Simulation summary

Compound & Symmetry & Functional & Formation energy [eV/atom] \\
\hline
K$_{3}$ScBr$_{6}$ & C2 & r2SCAN+rVV10 & -1.95 \\